compound; symmetry; theory; mean electron mass [electron masses]
CsHI2; I4/mcm, no. 140; GGA-PBEsol; 0.71